Simulation summary

We ran r2SCAN on ScMnPb (P6_3/mmc, hexagonal) and found that its density of states N(E) averaged over approximately EF ± 0.2 eV is 0.875 states/eV per atom, its spin polarization ratio near the Fermi energy is -47.17 % and its largest atomic spin magnetic moment is 3.957 μ_B.